Computed values

| Compound | Space group | Method | E_g^dir − E_g (DD-r2SCANH) [eV] |
|---|---|---|---|
| Pb₂BrCl₃ | P2₁/m | DD-r2SCANH with spin-orbit coupling | 0.09 |